First-principles data

Br1 N1 Nd2 O1 in P3m1
functional: r2SCAN shifted to the HSE06 gap
static refractive index n(0): 2.19
ion-clamped dielectric constant: 4.81
RI at 589 nm: 2.27
long-wavelength birefringence: 0.002
birefringence (λ = 589 nm): 0.004
V-number: 21

C11H13CuN5O4 in P-1
functional: r2SCAN+rVV10 shifted to the HSE06 gap
static refractive index n(0): 1.72
ion-clamped dielectric constant: 2.94
RI at 589 nm: 1.75
long-wavelength birefringence: 0.247
birefringence (λ = 589 nm): 0.267
V-number: 27

Fe1 Ge1 O6 Sb1 in P-31c
functional: r2SCAN+U shifted to the HSE06 gap
static refractive index n(0): 2.06
ion-clamped dielectric constant: 4.24
RI at 589 nm: 2.13
long-wavelength birefringence: 0.034
birefringence (λ = 589 nm): 0.020
V-number: 19

Ac2 Cs2 Se6 U1 in C2/m
functional: r2SCAN+rVV10 shifted to the HSE06 gap
static refractive index n(0): 2.06
ion-clamped dielectric constant: 4.23
RI at 589 nm: 2.14
long-wavelength birefringence: 0.121
birefringence (λ = 589 nm): 0.150
lowest photon energy with direct absorption coefficient α_dir ≥ 1 μm⁻¹: 3.25 eV

At1 O5 V1 in Cc
functional: r2SCAN+rVV10 shifted to the HSE06 gap
static refractive index n(0): 2.49
ion-clamped dielectric constant: 6.20
RI at 589 nm: 2.70
long-wavelength birefringence: 0.220
birefringence (λ = 589 nm): 0.396
lowest photon energy with direct absorption coefficient α_dir ≥ 1 μm⁻¹: 2.72 eV

(H3O)2C2O2N8 in C2/m
functional: r2SCAN+rVV10 shifted to the HSE06 gap
static refractive index n(0): 1.81
ion-clamped dielectric constant: 3.26
RI at 589 nm: 1.85
long-wavelength birefringence: 0.513
birefringence (λ = 589 nm): 0.572
V-number: 22

Cu5ZnO8 in F-43m
functional: r2SCAN shifted to the HSE06 gap
static refractive index n(0): 2.95
ion-clamped dielectric constant: 8.71
RI at 589 nm: 3.56
lowest photon energy with direct absorption coefficient α_dir ≥ 1 μm⁻¹: 2.28 eV
theoretical absorption threshold measured from the band-gap energy: 0.15 eV
lowest photon energy with direct absorption coefficient α_dir ≥ 10 μm⁻¹: 2.48 eV

Sr3BiAs in Pmmn
functional: r2SCAN shifted to the HSE06 gap with spin–orbit coupling
static refractive index n(0): 3.03
ion-clamped dielectric constant: 9.16
RI at 589 nm: 3.46
long-wavelength birefringence: 0.134
birefringence (λ = 589 nm): 0.266
lowest photon energy with direct absorption coefficient α_dir ≥ 1 μm⁻¹: 1.18 eV

Ca2 K1 N4 Re1 in Pmn21
functional: r2SCAN shifted to the HSE06 gap
static refractive index n(0): 2.17
ion-clamped dielectric constant: 4.72
RI at 589 nm: 2.27
long-wavelength birefringence: 0.019
birefringence (λ = 589 nm): 0.023
V-number: 16

Li2 Na1 S6 Sc3 in C2/m
functional: r2SCAN shifted to the HSE06 gap
static refractive index n(0): 2.41
ion-clamped dielectric constant: 5.79
RI at 589 nm: 2.56
long-wavelength birefringence: 0.159
birefringence (λ = 589 nm): 0.217
V-number: 11

Cd2 K2 Se2 Te1 in C2/m
functional: r2SCAN+rVV10 shifted to the HSE06 gap
static refractive index n(0): 2.30
ion-clamped dielectric constant: 5.27
RI at 589 nm: 2.51
long-wavelength birefringence: 0.295
birefringence (λ = 589 nm): 0.559
lowest photon energy with direct absorption coefficient α_dir ≥ 1 μm⁻¹: 2.20 eV

Rb(UO2)2(C2O4)2(OH)·2H2O in P21/m
functional: r2SCAN shifted to the HSE06 gap with spin–orbit coupling
static refractive index n(0): 1.64
ion-clamped dielectric constant: 2.69
RI at 589 nm: 1.66
long-wavelength birefringence: 0.093
birefringence (λ = 589 nm): 0.103
V-number: 35

Pt3 S8 Ta2 in Pbam
functional: r2SCAN shifted to the HSE06 gap
static refractive index n(0): 3.28
ion-clamped dielectric constant: 10.8
RI at 589 nm: 3.47
long-wavelength birefringence: 0.160
birefringence (λ = 589 nm): 0.906
lowest photon energy with direct absorption coefficient α_dir ≥ 1 μm⁻¹: 1.47 eV

Al3 B4 Np1 O12 in C2
functional: r2SCAN shifted to the HSE06 gap
static refractive index n(0): 1.74
ion-clamped dielectric constant: 3.03
RI at 589 nm: 1.76
long-wavelength birefringence: 0.073
birefringence (λ = 589 nm): 0.078
V-number: 65

Ca10Al6Si13N30 in P1
functional: r2SCAN shifted to the HSE06 gap
static refractive index n(0): 2.06
ion-clamped dielectric constant: 4.22
RI at 589 nm: 2.10
long-wavelength birefringence: 0.028
birefringence (λ = 589 nm): 0.034
V-number: 34

Co3 Cr1 Se4 in P-43m
functional: r2SCAN shifted to the HSE06 gap
static refractive index n(0): 3.78
ion-clamped dielectric constant: 14.3
RI at 589 nm: 2.71
lowest photon energy with direct absorption coefficient α_dir ≥ 1 μm⁻¹: 0.81 eV
theoretical absorption threshold measured from the band-gap energy: 0.02 eV
lowest photon energy with direct absorption coefficient α_dir ≥ 10 μm⁻¹: 1.08 eV

fergusonite holmium tantalate in C2/c
functional: r2SCAN shifted to the HSE06 gap
static refractive index n(0): 2.04
ion-clamped dielectric constant: 4.17
RI at 589 nm: 2.08
long-wavelength birefringence: 0.091
birefringence (λ = 589 nm): 0.099
V-number: 44

Au1 La1 Sn1 Te3 in Cmcm
functional: r2SCAN+rVV10 shifted to the HSE06 gap
static refractive index n(0): 3.88
ion-clamped dielectric constant: 15.1
RI at 589 nm: 4.96
long-wavelength birefringence: 0.531
birefringence (λ = 589 nm): 1.241
lowest photon energy with direct absorption coefficient α_dir ≥ 1 μm⁻¹: 1.40 eV

AgOF in P-1
functional: r2SCAN shifted to the HSE06 gap
static refractive index n(0): 2.07
ion-clamped dielectric constant: 4.27
RI at 589 nm: 2.68
long-wavelength birefringence: 0.739
birefringence (λ = 589 nm): 1.605
lowest photon energy with direct absorption coefficient α_dir ≥ 1 μm⁻¹: 2.10 eV

F4 Ni1 Sn1 in P-1
functional: r2SCAN+U shifted to the HSE06 gap
static refractive index n(0): 1.79
ion-clamped dielectric constant: 3.19
RI at 589 nm: 1.83
long-wavelength birefringence: 0.089
birefringence (λ = 589 nm): 0.112
V-number: 25

Hg1 Mn1 Se2 in P3m1
functional: r2SCAN+rVV10 shifted to the HSE06 gap
static refractive index n(0): 5.34
ion-clamped dielectric constant: 28.5
RI at 589 nm: 3.12
long-wavelength birefringence: 0.550
birefringence (λ = 589 nm): 0.816
lowest photon energy with direct absorption coefficient α_dir ≥ 1 μm⁻¹: 0.52 eV

Li2Mg3MnO6 in C2/m
functional: r2SCAN+U shifted to the HSE06 gap
static refractive index n(0): 1.98
ion-clamped dielectric constant: 3.93
RI at 589 nm: 2.05
long-wavelength birefringence: 0.065
birefringence (λ = 589 nm): 0.077
V-number: 18

K2C4O2S2·2H2O in P21/c
functional: r2SCAN+rVV10 shifted to the HSE06 gap
static refractive index n(0): 2.03
ion-clamped dielectric constant: 4.11
RI at 589 nm: 2.72
long-wavelength birefringence: 0.702
birefringence (λ = 589 nm): 2.035
lowest photon energy with direct absorption coefficient α_dir ≥ 1 μm⁻¹: 1.98 eV

Ag5(PO4)F2 in Amm2
functional: r2SCAN shifted to the HSE06 gap
static refractive index n(0): 1.96
ion-clamped dielectric constant: 3.84
RI at 589 nm: 2.04
long-wavelength birefringence: 0.030
birefringence (λ = 589 nm): 0.042
lowest photon energy with direct absorption coefficient α_dir ≥ 1 μm⁻¹: 2.75 eV

Cl1 Se1 U1 in P-1
functional: r2SCAN+rVV10 shifted to the HSE06 gap
static refractive index n(0): 2.50
ion-clamped dielectric constant: 6.24
RI at 589 nm: 2.88
long-wavelength birefringence: 0.301
birefringence (λ = 589 nm): 0.445
lowest photon energy with direct absorption coefficient α_dir ≥ 1 μm⁻¹: 1.73 eV

MgCoCm2O6 in P21/c
functional: r2SCAN+U shifted to the HSE06 gap
static refractive index n(0): 2.39
ion-clamped dielectric constant: 5.70
RI at 589 nm: 2.57
long-wavelength birefringence: 0.036
birefringence (λ = 589 nm): 0.067
lowest photon energy with direct absorption coefficient α_dir ≥ 1 μm⁻¹: 2.67 eV

Cs2 Ge1 O12 W3 in C2
functional: r2SCAN shifted to the HSE06 gap
static refractive index n(0): 2.08
ion-clamped dielectric constant: 4.33
RI at 589 nm: 2.15
long-wavelength birefringence: 0.079
birefringence (λ = 589 nm): 0.088
V-number: 23

Ac1 O6 Pd1 Ru1 in P-31c
functional: r2SCAN shifted to the HSE06 gap
static refractive index n(0): 2.48
ion-clamped dielectric constant: 6.13
RI at 589 nm: 2.71
long-wavelength birefringence: 0.164
birefringence (λ = 589 nm): 0.169
lowest photon energy with direct absorption coefficient α_dir ≥ 1 μm⁻¹: 2.52 eV

I6 S1 Sn4 in C2/m
functional: r2SCAN+rVV10 shifted to the HSE06 gap
static refractive index n(0): 2.81
ion-clamped dielectric constant: 7.88
RI at 589 nm: 3.21
long-wavelength birefringence: 0.142
birefringence (λ = 589 nm): 0.218
lowest photon energy with direct absorption coefficient α_dir ≥ 1 μm⁻¹: 2.43 eV

CsBS2 in R-3c
functional: r2SCAN+rVV10 shifted to the HSE06 gap
static refractive index n(0): 1.89
ion-clamped dielectric constant: 3.59
RI at 589 nm: 1.96
long-wavelength birefringence: 0.296
birefringence (λ = 589 nm): 0.347
V-number: 19

KTaB2O6 in Pmn21
functional: r2SCAN shifted to the HSE06 gap
static refractive index n(0): 1.72
ion-clamped dielectric constant: 2.96
RI at 589 nm: 1.75
long-wavelength birefringence: 0.036
birefringence (λ = 589 nm): 0.043
V-number: 40

C22H24O6S2 in P-1
functional: r2SCAN+rVV10 shifted to the HSE06 gap
static refractive index n(0): 1.77
ion-clamped dielectric constant: 3.13
RI at 589 nm: 1.81
long-wavelength birefringence: 0.269
birefringence (λ = 589 nm): 0.305
V-number: 28